Calculated properties

crystal & space group & system & functional & remark & result \\
\hline
beta-Ga2O3 & C2/m & Co substituting for Ga, Ga site type: 6 × O at mean 2.00 Å, spin polarization 2 μB at q = 0 and 3 μB at q = -1, metastable minimum used for q = 0 & HSE06 + one-dimensional multiphonon theory & a lower electronic state was found; the host also self-traps holes; from an extrapolated curve; other routes probably dominate; such values missed their lab check badly, and real capture can be far faster & σp (direct multiphonon, 300 K, q = -1) 1.5e-16 cm²; σp (direct multiphonon, 150 K, q = -1) 1.1e-16 cm²; σp (direct multiphonon, 450 K, q = -1) 2.7e-16 cm²; direct multiphonon hole capture coefficient at 300 K for the defect in charge state -1 8.8e-10 cm³/s; Ea(σp) near 300 K, q = -1 before capture 0.03 eV \\
amorphous indium-gallium oxide (1:1 In:Ga) & - & O atom (bonded to 2 In and 2 Ga; to 1 In and 2 Ga without the defect; 3.20 Å from the defect) at an O vacancy (charge +2; the missing O was bonded to 1 In and 2 Ga; nearest metals Ga at 1.9 Å, Ga at 2.1 Å, In at 2.4 Å, In at 3.4 Å and In at 3.6 Å) & HSE06 on r2SCAN geometries & such values missed their lab check; a learned potential made the glass; the sign means little, as η is near 1 & ¹⁷O C_Q -4.30 MHz \\
HfC & Fm-3m & Cr substituting for Hf, chemical-potential range limited by precipitation of the pure elements or by vacancies forming spontaneously, without other compounds as competing phases & PBEsol on r2SCAN geometries & not checked against measurements & solution energy of Cr under Hf-rich conditions, relative to bulk Cr 2.73 eV; solution energy of Cr under C-rich conditions, relative to bulk Cr 1.51 eV \\
(001)-oriented polar orthorhombic ZrO2 (space group Pca2_1) between short-circuited zirconium-terminated ZrB2(0001) electrodes & - & 8 cation layers thick, AlB2-type ZrB2 strained to match the film, abrupt interfaces, single domain, polarization referenced to cubic fluorite & HSE06 band edges on the r2SCAN+rVV10 line-up & this method missed its lab check; the film became distorted at an interface & n-type Schottky barrier with polarisation pointing away from the interface 1.27 eV; Schottky barrier for electrons ΦBn (P toward the contact) 0.87 eV; Schottky barrier for holes ΦBp (P away from the contact) 4.24 eV; φBp at the interface where P points from the film into the electrode 4.65 eV \\
A-La2O3 & - & Mn substituting for La, charge -1, spin 5/2, about C3v symmetry, nucleus: La with 7 O at 2.35 to 2.81 Å, 5.52 Å from the atom with the most spin & DD-PBE0 on HSE06 geometries & - & spin density integrated over the atom's Voronoi cell 0.002 electrons \\
amorphous In-Ga oxide (In:Ga = 1:5) & - & Ga atom (bonded to 4 O; 3.39 Å from the defect) at an O vacancy (charge 0; the missing O was bonded to 3 Ga; nearest metals Ga at 1.4 Å, Ga at 1.8 Å, Ga at 2.2 Å, Ga at 3.4 Å and Ga at 3.4 Å) & LAK on r2SCAN geometries & such values missed their lab check; a learned potential made the glass & ⁷¹Ga quadrupole coupling constant (C_Q) 17.4 MHz \\
uncovered, distorted (100) face of TaN in its cubic phase & - & surface Ta atom (bonded to 5 N, and to F of the adsorbate; 0.5 Å below the adsorbate-free surface's top heavy atom; one of 4 alike) beside reacted SF4 (split into S (on Ta) and 4 × F (on Ta)), coverage 0.65 × 10¹⁴ cm⁻² & r2SCAN+rVV10 & the thin slab distorts; the surface is metastable, as it has a lower form; other products may be lower & shortest Ta–N bond length 2.18 Å; largest bonded Ta–N distance 2.30 Å; Ta–F(ads) bond length 1.89 Å \\
shorted capacitor of tetragonal (P4mm) PbTiO3 (001) on SrO-ended SrRuO3(001) and under Ir(001) & - & 17 cation planes ending in TiO2, cubic perovskite SrRuO3 and fcc Ir electrodes coherently matched to the film, abrupt single-domain model, P pointing from the top interface toward the bottom & r2SCAN+rVV10 & not checked against measurements & out-of-plane strain at the film centre with respect to bulk constrained to the same in-plane lattice -1.5 %; mean cation–anion relative polar displacement along the plane normal in the bulk 0.41 Å \\
amorphous indium-zinc oxide (1:1 In:Zn) & - & O atom (neighbours In at 2.11 Å (which has 5 O), In at 2.12 Å (6 O), In at 2.15 Å (4 O); 2.46 Å from the defect) at interstitial H (charge -1; as H on metal; nearest metals In at 1.9 Å, In at 2.0 Å, In at 2.6 Å, In at 3.2 Å and In at 3.5 Å) & LAK on r2SCAN geometries & such values missed their lab check; a learned potential made the glass; usually not the lowest form at this charge & ¹⁷O C_Q 3.33 MHz; η (EFG) 0.36 \\
single yttrium adatom on a bare GaN(10-10) surface & - & - & transition-state theory on HSE06//r2SCAN+rVV10 with r2SCAN+rVV10's prefactor & the same calculation in r2SCAN+rVV10 missed its lab check on barriers; the adatom is metastable, as it's lower once it enters or rearranges the surface & per-path rate constant for hopping in the lowest-barrier direction at 25 °C 0.025 s⁻¹; per-path rate constant for hopping in the lowest-barrier direction at 100 °C 19 s⁻¹; per-path rate constant for hopping in the lowest-barrier direction at 250 °C 36000 s⁻¹; per-path rate constant for hopping in the lowest-barrier direction at 400 °C 2.4e+06 s⁻¹ \\
clean Co(0001) surface & - & C atom (bonded to 2 O and C, and to Co of the surface) of intact adsorbed CF3COOH, coverage 1.19 × 10¹⁴ cm⁻² & RPBE ΔSCF on r2SCAN+rVV10 geometries & not checked against measurements & work-function-corrected C 1s BE shift (adsorbate-free surface Φ added) relative to C bonded to 2 O and C in gas-phase CF3COOH -4.81 eV \\
bilayer of GaSe-type Ga2SeTe (Te-Ga-Ga-Se from the bottom) on SnSe2 sliding from AbC AbbA to AbC BccB stacking & - & registry given bottom first, anions in caps, strained to a shared lattice constant a & DFT (LDA) & not checked against measurements; rough, as the gap is nearly or fully closed & change in electrostatic potential difference across the slab (vacuum above minus vacuum below) 36.2 mV; magnitude of ΔP_2D/2 on switching (out-of-plane dipole per unit area) 0.160 pC/m; sliding barrier per unit cell out of AbC AbbA stacking 28.03 meV per unit cell; sliding barrier per area out of AbC AbbA stacking 2.219 meV/Å²; sliding energy barrier per cell from AbC BccB stacking 19.84 meV per unit cell; peak interlayer shear stress (out of AbC AbbA stacking) 488 MPa \\
cyclo-CH(SiCl2)CHCHCHCH adsorption structure on Ti5Si3(0001) with Si/Ti surface termination & - & - & RPBE//rev-vdW-DF2 & the same calculation in rev-vdW-DF2 missed its lab check; the program warned about an electronic state; some starts fell apart, so it may be short-lived & ΔE_form (ref. HCl(g), SiH4(g), CH4(g), H2(g)) 4.15 eV \\
Cr at the Σ11 (113)[1-10] symmetric tilt grain boundary in fcc Ir & - & substituting for Ir 1.3 Å from the boundary plane, one solute atom per 0.86 nm² & DFT-r2SCAN & this method missed its lab check & E_seg vs. substitutional solute in bulk Ir (E_seg < 0: segregation favored) 0.00 eV \\
bare wurtzite ZnO(10-10) & - & ordered monolayer of the phosphonic acid C11H25O3P (R-PO(OH)2 → RPO3H* + H*, R = undecyl, H* on a surface anion), 2.39 molecules per nm², 2 per cell & BEEF-vdW on rev-vdW-DF2 geometries & this kind of calculation missed its lab check; such changes were mostly too negative; protons moved, so the layer isn't quite the equation's product & work function shift relative to the uncoated surface, from the vacuum potential step in the absence of band bending -0.03 eV \\
W(110) with half a monolayer of O adsorbed at three-fold hollows in a (2×1) pattern & - & surface W atom (bonded to H, O and 10 W, and to O of the adsorbate; 1.1 Å below the adsorbate-free surface's top heavy atom) beside the adsorbed product of the step H2O → OH* + H* (H2O dissociates at a bond to H), coverage 0.88 × 10¹⁴ cm⁻² & r2SCAN on r2SCAN+rVV10 geometries & the product may have lower forms & Q_Bader of W (ground state) 0.72 e; final-state Bader charge of W, including the core-hole charge 0.17 e \\